Computed values

Q: What does r²SCAN give for intermetallic WReNi2Ir2 (space group No. 11)?
A: The ΔEf is -0.17 eV per atom.

Q: What does r²SCAN give for Gd2LuAlS6 (gadolinium lutetium aluminum sulfide) (space group No. 14)?
A: The highest magnetic moment on any atom is 6.97 μ_B, the Js is 0.00 T and the lowest energy among non-FM spin configurations, referenced to FM is -1 meV per magnetic atom.

Task: estimate the PBE result for Ir6Sn5B2 (iridium tin boride) (space group No. 189).
Answer: theoretical band gap 0.00 eV

Q: What does r²SCAN give for NaCr2O3 (sodium chromium oxide) (space group No. 164)?
A: The theoretical band gap is 0.31 eV.

Q: What does r2SCAN+rVV10 give for Cr2GeS4 (space group No. 10) (remark: the magnetic order is undecided)?
A: The total magnetic moment per atom is 0.86 Bohr magnetons per atom.

Task: estimate the learned potential, on a structure that it relaxed and DFT didn't result for the (100) surface of intermetallic Y6NiAl2 (space group No. 71).
Answer: ΔE_H* (MLFF energy and relaxation, not DFT-relaxed) -1.21 eV

Q: What does r²SCAN give for Ba2AlSi3 (barium aluminum silicide) (space group No. 155)?
A: The total magnetic moment per atom is 0.00 Bohr magnetons per atom.

Q: What does r²SCAN give for ordered Cs0.5Na0.5Sn (space group No. 14)?
A: The D_calc is 4.13 g/cc, the energy relative to competing phases is -5 meV atom⁻¹ and the crystal binding energy relative to isolated atoms is 2.43 eV per atom.